Simulation summary

compound & space group & functional & result \\
\hline
NbMo₄ & C2/m & DFT-r2SCAN & EFG Vzz (Nb) 2.09 ×10²¹ V/m²; EFG asymmetry (Nb) 0.14; Nb NQCC (absolute value) 16.2 MHz; highest-frequency Nb NQR line 2.69 MHz \\
Ti₆IrZn & Pm3̄ & DFT-r2SCAN & EFG Vzz (Ti) 5.16 ×10²¹ V/m²; EFG asymmetry (Ti) 0.77; Ti NQCC (absolute value) 30.8 MHz; highest-frequency Ti NQR line 6.19 MHz; EFG Vzz (Ir) 0.00 ×10²¹ V/m²; EFG Vzz (Zn) 0.00 ×10²¹ V/m² \\
Tl₂Zr(PO₄)₂ & P3̄ & DFT-r2SCAN & EFG Vzz (Tl) -2.81 ×10²¹ V/m²; EFG asymmetry (Tl) 0.00; EFG Vzz (Zr) 0.40 ×10²¹ V/m²; EFG asymmetry (Zr) 0.00; Zr NQCC (absolute value) 1.68 MHz; highest-frequency Zr NQR line 0.504 MHz \\
ScGe₃ & Pm3̄m & DFT-r2SCAN & EFG Vzz (Sc) 0.00 ×10²¹ V/m²; EFG Vzz (Ge) 10.2 ×10²¹ V/m²; EFG asymmetry (Ge) 0.00; Ge NQCC (absolute value) 48.1 MHz; highest-frequency Ge NQR line 8.02 MHz \\